Computed values

Crystal  Symmetry  System  Functional  Remark  Result
m-hafnia  -  S on the O site (S_O), charge +1, spin 1/2, on the O site with 3 Hf at a mean 2.08 Å, about C1 symmetry, nucleus: O with 3 Hf at 2.06 to 2.23 Å and 1 S at 2.35 Å, 2.35 Å from the atom with the most spin  PBEsol on HSE06 geometries  this charge is never the stable one  isotropic ¹⁷O HFCC -34.4 MHz; uniaxial hyperfine constant b of the oxygen-17 nucleus (A∥ = a + 2b) -39.9 MHz; ¹⁷O quadrupolar coupling constant CQ -2.79 MHz; local spin population from Voronoi analysis 0.251 electrons
alpha-quartz silica  -  Al–Al complex (Al_Si–Al_Si), charge -1, spin 1/2, about C1 symmetry, nucleus: O with 2 Al at 1.81 to 1.82 Å, with the most spin  HSE06  -  isotropic ¹⁷O HFCC -45.6 MHz; uniaxial hyperfine constant b of the oxygen-17 nucleus (A∥ = a + 2b) -131 MHz; ¹⁷O quadrupolar coupling constant CQ -15.4 MHz; asymmetry parameter of the electric-field-gradient (EFG) tensor 0.30; local spin population from Voronoi analysis 0.890 electrons; net s-electron spin within the atom's projector augmented-wave sphere 0.012 electrons
sapphire (aluminum oxide)  -  C on the O site (C_O), charge +1, spin 1/2, about C1 symmetry, nucleus: O with 4 Al at 1.83 to 1.99 Å, 2.51 Å from the atom with the most spin  HSE06  this charge is never the stable one  isotropic ¹⁷O HFCC -22.1 MHz; uniaxial hyperfine constant b of the oxygen-17 nucleus (A∥ = a + 2b) -10.0 MHz; ¹⁷O quadrupolar coupling constant CQ 2.50 MHz; asymmetry parameter of the electric-field-gradient (EFG) tensor 0.26; local spin population from Voronoi analysis 0.058 electrons; net s-electron spin within the atom's projector augmented-wave sphere 0.003 electrons
IGZO  P2/m  Rh on the Ga site (Rh_Ga), Ga and Zn ordered in rows, charge +1, spin 1/2, about Cs symmetry, nucleus: O with 1 Ga at 1.89 Å, 1 Rh at 1.93 Å and 1 Zn at 2.06 Å, 1.93 Å from the atom with the most spin, mean of 2 alike  DD-PBE0 on HSE06 geometries  -  isotropic ¹⁷O HFCC -44.9 MHz; uniaxial hyperfine constant b of the oxygen-17 nucleus (A∥ = a + 2b) -17.1 MHz; ¹⁷O quadrupolar coupling constant CQ 7.90 MHz; local spin population from Voronoi analysis 0.096 electrons
monoclinic ZrO2  P21/c  interstitial Zr, charge +1, spin 1/2, about C1 symmetry, nucleus: O with 4 Zr at 2.14 to 2.24 Å, 2.16 Å from the atom with the most spin  PBEsol on HSE06 geometries  -  isotropic ¹⁷O HFCC 1.73 MHz; uniaxial hyperfine constant b of the oxygen-17 nucleus (A∥ = a + 2b) -3.39 MHz; ¹⁷O quadrupolar coupling constant CQ 1.15 MHz; local spin population from Voronoi analysis 0.044 electrons
anatase titanium dioxide  I41/amd  Fe on the Ti site (Fe_Ti), charge +1, spin 3/2, about D2d symmetry, nucleus: O with 1 Fe at 1.85 Å and 2 Ti at 1.98 Å, 1.85 Å from the atom with the most spin, mean of 2 alike  DD-PBE0 on HSE06 geometries  a lower, rearranged state exists  isotropic ¹⁷O HFCC -3.73 MHz; uniaxial hyperfine constant b of the oxygen-17 nucleus (A∥ = a + 2b) -6.94 MHz; ¹⁷O quadrupolar coupling constant CQ -4.46 MHz; local spin population from Voronoi analysis 0.049 electrons